Calculated properties

* W on an Al site at the Al-terminated θ-CuAl₂(001)/Ta-terminated WC-type TaN(0001) coincidence interface, substituting for Al 1.1 Å from the interface plane, one solute atom per 1.08 nm², matched at 3:15 surface cells, rotated by 15°, TaN strained by 0.1% and -3.7%: DFT (r2SCAN) (remark: not checked against measurements; an idealized interface, with no sites tried inside the TaN) solute segregation energy, referenced to a substitutional site in bulk CuAl₂ (negative values favour segregation) -0.62 eV
* Co substituting for Al at the coincidence interface of Al-terminated θ-CuAl2(001) with TiN(001), substituting for Al 1.0 Å from the interface plane, one solute atom per 0.72 nm², matched at 1:4 surface cells, rotated by 0°, TiN strained by 0.3% and 0.3%: DFT (r2SCAN) (remark: not checked against measurements; an idealized interface, with no sites tried inside the TiN) solute segregation energy, referenced to a substitutional site in bulk CuAl₂ (negative values favour segregation) -0.77 eV
* Zr replacing Al at the (112)[11̄0] STGB in θ-CuAl₂, one solute atom per 0.83 nm²: RPBE (remark: not checked against measurements) lowest segregation energy, referenced to a substitutional site in bulk CuAl₂ (negative values favour segregation) -0.30 eV
* Co substituting for Cu at the coincidence interface of Al-terminated θ-CuAl2(001) with Ti(0001), one solute atom per 1.08 nm², matched at 3:15 surface cells, rotated by 15°, Ti strained by 0.1% and -3.6%: DFT-PBEsol (remark: not checked against measurements; an idealized interface, with no sites tried inside the Ti; the partner has distorted; the interface was relaxed in a higher electronic state) lowest segregation energy, referenced to a substitutional site in bulk CuAl₂ (negative values favour segregation) -0.01 eV